Computed values

We ran r2SCAN+rVV10 on HNMe2 adsorbed on bare α-quartz SiO2(0001), closed by siloxane bridges (molecular adsorbate, areal density 0.70 nm⁻²) and found that its shortest nonbonded distance from H of the adsorbed species to O of the substrate surface is 2.42 Å.